[PBEsol] ZrNb₂Al (P4/mmm): lowest q = 0 optical phonon frequency ν_opt (minus sign if imaginary) = 121.8 cm^-1, basal-plane ρe-ph at room temperature = 40.22 micro-ohm cm, phonon-limited resistivity along the c axis at room temperature = 47.15 micro-ohm cm, electron-phonon coupling strength λ = 0.821, electronic mean free path ℓ at room temperature = 2.567 nm